- bixbyite In2O3 (Ia-3), Hf on In's site next to Zn on In's site, charge +1, spin 1/2, on the In site with 6 O at a mean 2.19 Å and the In site with 6 O at a mean 2.19 Å, about C1 symmetry, nucleus: In with 6 O at 2.12 to 2.34 Å, 4.77 Å from the atom with the most spin: DD-PBE0 on HSE06 geometries (remark: a lower, rearranged state exists) quadrupole coupling eQVzz/h of ¹¹⁵In -119 MHz, net spin on the atom (in its Voronoi cell) -0.002 electrons
- the reaction Ru(acac)2(CO)2(g) + 6 AlH3(N(CH3)3)(g) → RuAl6(s) + 2 CH3CCC(CH3)O(g) + 6 N(CH3)3(g) + 2 CO(g) + 8 H2(g) + 2 H2O(g), acac: acetylacetonate: CCSD(T) with measured sublimation enthalpies and rev-vdW-DF2's formation energy of the solid reaction enthalpy at 298 K 3.10 eV
- a bilayer of ZrSSe (Se-Zr-S from the bottom) on GaSe in AbbA CaB stacking, sites lettered from the bottom, anions in capitals, strained to a common lattice: LDA (remark: not checked against measurements) energy relative to AbbA BcA stacking 21.18 meV per unit cell, interlayer spacing between the facing atomic planes 3.046 Å, electrostatic potential step (vacuum above minus below) 70.9 mV, interlayer shear mode of rigid layers 12.4 cm-1, interlayer breathing mode of rigid layers 30.2 cm-1
- cleavage of the Hf–O bond by H₂O₂ (O–O bond retained) in water for the Hf(OH)F₂-OHf(OH)₃ cluster model of HfO₂, 3 additional explicit water molecules, 1 M etchant, pathway in which the metal first binds the incoming group: ωB97M-V/SMD//B3LYP-D4 (remark: this method missed its lab check; the metal has fewer neighbors than in many solids, so may react far more easily than its film; the metal may hold too few waters; ωB97M-V's barriers on metals are below measured ones; forms with a further bridge, which can be much lower, were left out) gas-phase electronic part of the Gibbs energy barrier at 25 °C 121.0 kJ/mol, continuum solvation part of the Gibbs energy barrier at 25 °C -50.6 kJ/mol, zero-point part of the Gibbs energy barrier at 25 °C -3.9 kJ/mol, thermal enthalpy part of the Gibbs energy barrier at 25 °C -1.4 kJ/mol, entropic (-TΔS) part of the Gibbs energy barrier at 25 °C 2.4 kJ/mol
- hexagonal lanthanum(III) oxide, germanium-on-lanthanum substitution paired with a nitrogen-on-oxygen substitution (Ge_La–N_O), charge +1, spin 1/2, on the O site with 4 La at a mean 2.39 Å, about C1 symmetry, nucleus: N with 1 Ge at 1.83 Å and 4 La at 2.61 to 3.26 Å, part of the defect and with the most spin: PBEsol on HSE06 geometries (remark: this charge is never the stable one; the sign means little, as η is near 1) quadrupole coupling eQVzz/h of ¹⁴N 3.71 MHz
- α-cristobalite SiO2(101) with 4.9 single silanols per nm², band of the Si-O stretch of OH bonded to Si (2 modes per cell) at the reacting site before the step Hf-O-H* + SiCl4 → Hf-O-SiCl3* + HCl (earlier: HfCl4 binds at O-H and loses Cl as HCl, then H2O replaces the grafted group's Cl with OH, releasing HCl (three times)), 1.6 nm² cell: PBEsol (remark: not checked against measurements) infrared intensity (per cell, field normal to the surface) 67 km/mol
- initially bare Mo(110), then modified (added F: 1.2 per nm²), recoil ejection of MoF from the surface, kick along the outward normal to the group MoF as a whole with ligands that it shared with its neighbours, which has 10 Mo-Mo and 2 F-Mo bonds to the surface and whose Mo lies 1.48 Å below the highest atom, 0.84 nm² cell at 0 K, one trajectory after a recoil of 9.008 eV: r²SCAN molecular dynamics magnetic moment within the MoF's atomic spheres (at 14.63 fs) 0.00 μB, magnetic moment within the MoF's atomic spheres (at 29.58 fs) 1.87 μB, magnetic moment within the MoF's atomic spheres (at 45.95 fs) 2.75 μB, magnetic moment within the MoF's atomic spheres (at 62.73 fs) 3.34 μB, magnetic moment within the MoF's atomic spheres (at 84.95 fs) 3.71 μB, magnetic moment within the MoF's atomic spheres (at 111.1 fs) 3.62 μB
- lone Co adatom on an octahedrally coordinated (1T) ZrS₂ monolayer: transition-state theory on r²SCAN+rVV10 (remark: this method missed its lab check on barriers; may depend on the cell and k-mesh; assumes that the spin changes freely along the path) rate per path of hopping in the easiest direction (25 °C) 0.0099 s⁻¹, rate per path of hopping in the easiest direction (100 °C) 9.0 s⁻¹, rate per path of hopping in the easiest direction (250 °C) 21000 s⁻¹, rate per path of hopping in the easiest direction (400 °C) 1.6e+06 s⁻¹
- gas-phase dissociative electron attachment e⁻ + GeMe2(NMe2) → GeMe(NMe2) + CH3⁻: CCSD(T)//ωB97X-D3(BJ) (remark: not checked against measurements) thermochemical threshold energy at 0 K 1.38 eV
- Al2SbAs (P-4m2), interstitial Mn, an ordered alloy: HSE06 distance from the Mn atom to its nearest neighbour, Al (charge +2) 2.79 Å, distance from the Mn atom to its nearest neighbour, Al (charge +1) 2.65 Å
- tantalum hemicarbide (P-3m1), osmium-on-tantalum substitution (Os_Ta): PBEsol on r²SCAN geometries (remark: not checked against measurements) solution energy (against bulk Os and bulk Ta) 1.69 eV
- intergranular tantalum diffusion along the Σ3(111)[1-10] symmetrical tilt boundary in fcc rhodium: RPBE (remark: the same calculation in r2SCAN missed its lab check) segregation energy from its most stable site in bulk Rh (negative if bound) -0.07 eV